Simulation summary

C5H4BrCl2CuN [C2/c]; r²SCAN+rVV10; mean Bader basin volume V_Bader of N 12.1 Å3; mean Bader basin volume V_Bader of H 6.2 Å3; mean Bader basin volume V_Bader of Cu 11.1 Å3; mean Bader basin volume V_Bader of C 10.6 Å3; mean Bader basin volume V_Bader of Br 36.1 Å3; mean Bader basin volume V_Bader of Cl 30.3 Å3
FeIrSc [Imma]; r2SCAN meta-GGA; interband part of Im ε(ω) at a photon energy of 3 eV 17; interband part of Im ε(ω) at a photon energy of 5 eV 8.4